At the r²SCAN level, La2Ni3Rh in R-3m, No. 166 shows a bulk modulus B0 of 119 GPa. According to r²SCAN, VCrIrPt in Pmmm, No. 47 has a DOS at the Fermi level (SOC included) of 0.77 per eV per atom and a cohesive energy per atom with spin-orbit coupling (SOC) of 5.38 eV/atom. At the r2SCAN+U level, MnAsO4 in Cc, No. 9 shows a shortest As–O bond length of 1.71 Å and a shortest Mn–O bond length of 1.91 Å. According to r2SCAN+U, Ca5MnO6 in C2/m, No. 12 has a pressure derivative of the band gap of -31.1 meV/GPa, a calculated slope of Eg versus the natural logarithm of volume of 3.80 eV, a calculated slope of the minimum direct gap vs. ln(V/V0) of 3.89 eV, a volume dependence of the magnetic moment, ∂ln m/∂ln V of 0.01 and a K of 122 GPa. At the r²SCAN level, CoNiIr2 in Cm, No. 8 shows a calculated electronic band gap Eg with SOC included of 0.00 eV. At the r²SCAN level, Mg4(CN2)N2 in Pnma, No. 62 shows a pressure derivative of the band gap of 29.8 meV/GPa, a calculated slope of Eg versus the natural logarithm of volume of -3.11 eV, a calculated slope of the minimum direct gap vs. ln(V/V0) of -3.11 eV and a K of 104 GPa. At the r²SCAN level, CaY2GeC in P4/mmm, No. 123 shows a mean energy of the filled carbon 2p states measured from the Fermi level of -1.70 eV. According to r2SCAN+rVV10 shifted to the HSE06 gap, Li2Tl2PaSe4 in C2/m has a n(589 nm) at 20° from the a axis of 2.67, a principal refractive index at 589 nm approximately along b* of 2.72 and a principal index of refraction at λ = 589 nm with vibration direction 40° from c of 2.92. At the r²SCAN level, BaCa2Si6 in Immm shows an unscreened plasma energy of the conduction electrons of 2.44 eV, a minimum unscreened plasma energy over polarizations of 2.09 eV, a lowest plasmon energy ħω_pl of 13.06 eV, a solar absorptance of an opaque sample of 53 %, a visible light transmittance of a 10 nm film of 34 % and a width of the hyperbolic frequency range of 0.00 eV. At the r2SCAN+rVV10 level, La4CuAu2Sb8 in I-42m shows a cell volume per atom of 27.1 Å3/atom. According to r²SCAN, ZrCoGe in P4/nmm, No. 129 has a n(Zr 4d) per atom summed over filled states of 3.1, a mean energy of the filled zirconium 4d states measured from the Fermi level of -2.18 eV, a n(Co 3d) per atom summed over filled states of 7.9, a mean energy of the filled cobalt 3d states measured from the Fermi level of -1.78 eV, a n(Ge 4s) per atom summed over filled states of 1.3 and a mean energy of the filled germanium 4s states measured from the Fermi level of -9.32 eV. According to r²SCAN, EuMg2Cu9 in P63/mmc has an E_form of -0.13 eV/atom. At the r2SCAN+rVV10 level, LaYAu2Bi4 in P4mm, No. 99 shows an avg. Bader vol. (La) of 22.9 Å³, an avg. Bader vol. (Y) of 16.8 Å³, an avg. Bader vol. (Au) of 23.9 Å³ and an avg. Bader vol. (Bi) of 31.4 Å³. According to r2SCAN shifted to the HSE06 gap, Sr2AgBiO6 in P2_1/c, No. 14 has a calculated absorption edge offset above Eg of 0.21 eV, a direct absorption onset at α = 10 μm⁻¹ of 2.91 eV, a coefficient of direct absorption for 589 nm light of 0.00 per μm and an ideal solar cell efficiency η (thickness L = 0.5 μm, direct absorption) of 9.5 %. According to r²SCAN, Mg4AuGa in P4/mmm, No. 123 has a C11 of 82.8 GPa, a C12 of 36.5 GPa, a C13 of 37.9 GPa, a C33 of 79.0 GPa, a C44 of 14.7 GPa and a C66 of 21.1 GPa. At the r²SCAN level, La2Au3Sn in Pmm2, No. 25 shows a n(Sn 5s) per atom summed over filled states of 1.4, a mean energy of the filled tin 5s states measured from the Fermi level of -7.61 eV, a n(Sn 5p) per atom summed over filled states of 2.9 and a mean energy of the filled tin 5p states measured from the Fermi level of -2.54 eV. At the r²SCAN level, La2IrAg in P2_1/m, No. 11 shows an orbital-resolved DOS at EF for La 5d (eV⁻¹ per La atom) of 0.82, an orbital-resolved DOS at EF for La 4f (eV⁻¹ per La atom) of 0.069, an orbital-resolved DOS at EF for Ir 5d (eV⁻¹ per Ir atom) of 0.17 and an orbital-resolved DOS at EF for Ag 4d (eV⁻¹ per Ag atom) of 0.028. According to r2SCAN+rVV10, KRaPS4 in Pnma has an E_form of -1.37 eV/atom. According to r²SCAN, GdCd3 in P6_3/mmc, No. 194 has an average QTAIM charge of Gd of 1.39 e and an average QTAIM charge of Cd of -0.46 e. According to r²SCAN, Hf3Cu2Ga4 in C2/m, No. 12 has a real permittivity ε′ at 633 nm of 3.8 and an imaginary dielectric function ε2(633 nm) of 18. According to r2SCAN+U, orthorhombic LiCuVO4 has a n(Cu 3d) per atom summed over filled states of 9.2, a barycentre of the filled part of the Cu 3d band referenced to the valence band edge Ev of -3.46 eV, a n(V 3d) per atom summed over filled states of 2.9, a barycentre of the filled part of the V 3d band referenced to the valence band edge Ev of -3.62 eV, a n(O 2p) per atom summed over filled states of 4.9 and a barycentre of the filled part of the O 2p band referenced to the valence band edge Ev of -2.89 eV. According to r2SCAN+rVV10, Y6SbSe5 in C2/m, No. 12 has an unscreened plasma energy of the conduction electrons of 4.39 eV, a minimum unscreened plasma energy over polarizations of 3.97 eV, a lowest plasmon energy ħω_pl of 2.19 eV, a width of the transparency window above the plasmon of 0.00 eV, a LSPR quality factor −ε′/ε″ (λ = 633 nm) of 1.0 and a solar absorptance of an opaque sample of 41 %. According to r²SCAN, La4Pd5Au2 in P2/m, No. 10 has an imaginary part of the interband dielectric function at 3 eV of 13 and an imaginary part of the interband dielectric function at 5 eV of 8.5. At the r²SCAN level, PdAu6Sn in P-6m2, No. 187 shows a tin electric field gradient (Vzz) of 1.67 ×10²¹ V/m² and an EFG asymmetry parameter η at the Sn site of 0.00.